First-principles data

DFT-r2SCAN predicts that the Σ65 (810)[001] symmetric tilt grain boundary in diamond-cubic Si has a shortest Si-Si distance of 2.28 Å.
DFT-r2SCAN gives the (102) twin interface in C54-phase TiSi2 (axes labelled so that a < b < c) a shortest Si-Si distance of 2.35 Å, a shortest Si-Ti distance of 2.42 Å and a shortest Ti-Ti distance of 3.08 Å.